Simulation summary

## V3Ga2 in P4/mbm, (100) surface, 6.5 Å film
r²SCAN+SOC results
remark: doubtful: it includes the strain energy of another functional's geometry
surface energy σ: 2.60 J m⁻²

## Na3Mg2BiO6 in C2/m, neutral Bi-on-Mg antisite, 36-atom cell
DFT (r2SCAN) results
total spin magnetic moment of the cell: 1 Bohr magnetons
largest atomic spin magnetic moment: 0.154 Bohr magnetons